Simulation summary

GaNiTa (space group F-43m), neutral vacant gallium site, supercell size: 24 atoms by BEEF-vdW => net spin moment of the cell 1.031 μB, largest spin moment on one atom 0.129 μB
WV8 (space group I4/mmm) by HSE => calculated band gap 0.0 eV
Ga3In4As7 (space group Cm), substitutional lead on the indium site (site 3 of 4), substituted fraction x = 1/12 by vdW-DF-C09 (remark: doubtful: it includes the strain energy of another functional's geometry) => substitution energy 1.0 eV
Zn2Zr3O (001) (space group P4132), slab thickness = 5.4 Å by MACE-MPA-0 (machine-learned potential) => surface energy 1.6 J/m²